Calculated properties

With one-shot HSE06 on r2SCAN+rVV10 orbitals and geometries, we obtain for an M-phase (P21/c) Hf$_{0.5}$Zr$_{0.5}$O$_2$ (100) film with 4 layers of metal ions and vacuum on both sides (alternately stacked hafnium and zirconium planes, uncoated) (remark: this method missed its lab check; the k-mesh can miss a band edge) an IE from the bulk valence band edge (two-face mean) of 8.57 eV.
With r2SCAN+rVV10, we obtain for an M-phase (P21/c) ZrO$_2$ ($\bar{1}$11) film with 6 layers of metal ions and vacuum on both sides (unpassivated) (remark: the same calculation in HSE06 missed its lab check; the k-mesh can miss a band edge) an IE from the bulk valence band edge (two-face mean) of 7.17 eV.